crystal  space group  system  functional  lowest optical phonon at the zone centre (negative if imaginary) [cm⁻¹]
Co5Pd  P-3m1  at 10 GPa  MEAM (force field)  78.16
Pb$_2$SnBr$_6$  R$\bar{3}$m, No. 166  at 3 GPa  r2SCAN+rVV10  25.08
Ti$_6$Nb$_3$NiPd$_2$  Cmmm, No. 65  +1.12% shear strain between [100] and [001]  PET-OMat-S (machine-learned potential)  65.14
FeRhCoSi  F$\bar{4}$3m, No. 216  +2% uniaxial strain along [001], other dimensions held  DFT (PBEsol)  110.7